Computed values

crystal, symmetry, case, theory, remark, formation energy [eV per atom]
Sr6AsP3, Cm, -, PBEsol, -, -1.07
BaCdSe2, P63/mmc, -, LDA, doubtful: it includes the strain energy of another functional's geometry, -1.17
I5LiNa4, #71, -, PBEsol, -, -1.40
AlInTe4Zn, #82, -, SCAN, doubtful: it includes the strain energy of another functional's geometry, -0.47
Ga6SSe5, #8, -, PET-OMat-S+D3(BJ) (machine-learned potential), -, -0.58
AgIn5Se8, #111, -, r2SCAN, -, -0.65
HgMg2S6Zn3, #156, -, optB88-vdW, doubtful: it includes the strain energy of another functional's geometry, -1.04
W3VSi4, Pmmm, -, LDA, -, 0.00
LaSc2AlN4, R3m, -, PBEsol, -, -1.50
Co3GaIn2Sc6, #65, -, LDA, doubtful: it includes the strain energy of another functional's geometry, -0.48
PtS4Sn, #156, superlattice with 2/2 periodicity, LDA, doubtful: it includes the strain energy of another functional's geometry, -0.51
B3N2Sb, P-4m2, -, r2SCAN, -, -0.04
L12 Ni3Pd, #221, -, RPA@PBEsol, doubtful: it includes the strain energy of another functional's geometry, -0.01
Ga3AlO6, R-3, -, r²SCAN+D3(BJ), -, -2.38
BaMgHg2Al2, P-3m1, -, PET-MAD-S 1.6 (machine-learned potential), -, -0.30
AsLiZn, #186, -, PET-OMAD-S (machine-learned potential), -, -0.49
CP2V2, #12, -, vdW-DF-cx, -, -0.57
CuNbPdRu, #47, -, SCAN, -, -0.25
Cs2Na3H5, C2/m, -, r2SCAN, -, -0.24
CsKP2Zn2, #164, -, WC, doubtful: it includes the strain energy of another functional's geometry, -0.44
Ba2ClGaO3, #129, -, PBEsol, -, -2.49
Cd3MgS3Se, R3m, -, PET-OMat-S (machine-learned potential), -, -0.82
As3BGa3N, #25, -, MS-PBEl, doubtful: it includes the strain energy of another functional's geometry, -0.04
C4O4Os, #72, -, rVV10, -, -0.78